Simulation summary

formula	symmetry	case	theory	remark	result
reaction Rh(Cp)* → Rh* + (Cp)* on Rh(211)	-	-	harmonic transition-state theory on optB88-vdW//rev-vdW-DF2	the same calculation in rev-vdW-DF2 missed its lab check on barriers	log10 of the forward rate coefficient in s⁻¹ at 200 °C 8.1; log10 of the forward rate coefficient in s⁻¹ at 300 °C 8.9; log10 of the forward rate coefficient in s⁻¹ at 400 °C 9.5; log10(k$_{rev}$/s⁻¹) at 300 °C, per site at unit coverages 9.8
Si(100)-(2×1), with one OH and one H on each dimer, and every OH on the same side of the row, after replacing 1.7 OH per nm² by Cl	-	1.18 nm² cell	r2SCAN+rVV10	-	Bader charge state (average net charge) of newly added Cl attached to 1 Si -0.78 e; average Cl-Si distance for added Cl with 1 bonded Si neighbors 2.100 Å
the aqueous cleavage of the Si-N bond of Si(SiH3)(NH2)2-NHSiH3 (a cluster model of silicon-rich nitride) by acid hydrolysis with H3O⁺	-	3 further explicit waters, etchant at 1 mol/L, associative path	r2SCAN-D4/SMD//B3LYP-D4	this method missed its lab check	free energy of the pre-reaction complex with respect to the isolated reactants at 25 °C -15.0 kJ mol⁻¹; G$_{rel}$ of the 1st TS (forming Si–O bond, 25 °C, zero at separated reactants) 1.3 kJ mol⁻¹; ΔG for forming the first intermediate, an adduct, from the separate reactants at 25 °C -18.8 kJ mol⁻¹; Gibbs free energy change from the separated reactants to the second intermediate, an adduct, at 25 °C -6.0 kJ mol⁻¹; Gibbs free energy of the third intermediate (adduct) relative to the separated reactants at 25 °C -46.0 kJ mol⁻¹; product-complex free energy at 25 °C, referenced to the free reactants -100.6 kJ mol⁻¹
monoclinic zirconia	-	substitutional rhenium on the zirconium site, total magnetization (μB): 2 for q = -1, 1 for q = -2, metastable minimum for q = -2	r²SCAN	one charge is never the lowest (negative U); one charge would lose its carrier to a band; such energies were too low in their lab check	vertical absorption energy for exciting an electron from the defect at charge -2 to the conduction band 1.28 eV
TiN(111), with a full layer of O in the places of the next N, and H on one O in three	-	Si atom (in C3H9Si; bonded to 3 C, and to O of the surface) of the adsorbed product of the step O-H* + SiMe3(NMe2) → O-SiMe3* + HNMe2, coverage 1.08 per nm²	RPBE ΔSCF on r2SCAN+rVV10 geometries	its lab check passed, but had no case like this; an idealized termination; the product may have lower forms; the hole is probably overscreened in this small cell	Si 2p3/2 core-level binding energy relative to E$_F$ (calibrated against one experimental peak) 101.17 eV
β-Si$_3$N$_4$(0001) surface with 6.0 NH$_2$ and 6.0 NH groups per nm²	-	surface N atom (bonded to H and Si, and to Hf of the adsorbate; accepting an H bond from N; 0.1 Å above the adsorbate-free surface's top heavy atom) beside the adsorbed product of the step N-Hf(NH2)(NEtMe)2* + NH3 → N-Hf(NH2)2(NEtMe)* + HNEtMe (earlier: Hf(NEtMe)4 binds at N-H and loses NEtMe as HNEtMe, then NH3 replaces the grafted group's NEtMe with NH2, releasing HNEtMe), at a coverage of 0.67/nm²	r2SCAN+rVV10	the product may have lower forms	N-H bond distance 1.01 Å; N-Si bond distance 1.70 Å; bond length between surface N and adsorbate Hf 2.12 Å; H-bond distance as acceptor, measured to the H on the donor N 2.26 Å
clean a-InGaZnO$_4$ slab	-	C atom (in C4H10Al; bonded to 2 H, C and Al; C-C 1.54 Å, C-Al 1.99 Å) of reacted AlEt3 (split into C4H10Al (on O) and C2H5 (on Ga)), at a coverage of 0.86/nm²	r2SCAN ΔSCF on r2SCAN+rVV10 geometries	not checked against measurements; one small patch, and a learned potential made the glass; other products may be lower	C 1s core-level shift vs. C bonded to 2 H, C and Al in gas-phase Al(C2H5)3 -0.44 eV; initial-state part of the C 1s shift (relative to C bonded to 2 H, C and Al in gaseous AlEt3) 0.72 eV; final-state (screening) part of the C 1s shift (relative to C bonded to 2 H, C and Al in gaseous AlEt3) -1.16 eV
Bi3SbTe6	R-3m	interstitial Al, an ordered alloy, with the pure elements as reservoirs	r2SCAN+rVV10 with HSE06 band edges	a lower state may be missing; not checked against measurements	midgap formation energy 0.04 eV; favoured charge state with the Fermi energy at the middle of the band gap 3 e
surface reaction Ta(NH$_3$)I$_4$* → TaI$_4$* + NH$_3$* on the N termination of ε-phase TaN(10$\bar{1}$1)	-	-	r2SCAN+rVV10//rev-vdW-DF2	the same calculation in rev-vdW-DF2 missed its lab check	activation barrier relative to the adsorbed reactant 0.56 eV
gas-phase reaction SbH2Me → SbH + CH4	-	-	ωB97M(2)//PBE0-D3(BJ)	not checked against measurements; the products need a change of spin	ΔH^‡(298 K), single step 186.9 kJ mol⁻¹
intermediate in the aqueous cleavage of the Ge-O bond of Ge(OH)3-OSiH3 (a cluster model of SiGe's oxide) by HF2⁻	-	3 further explicit waters, etchant at 1 mol/L, associative path; at this point: adduct	B3LYP-D4/C-PCM	-	interatomic distance r(Ge-O) for the bond to the departing group 1.860 Å; d(Ge–F) of the new bond 1.922 Å; angle between the newly formed bond and the leaving-group bond 179 degrees
bimolecular gas-phase exchange MoF$_6$ + TiCl$_4$ → MoClF$_5$ + TiCl$_3$F	-	-	PW6B95-D3(BJ)//ωB97X-D3(BJ)	not checked against measurements	ΔH$_{rxn}$ at 298 K 2.6 kJ mol⁻¹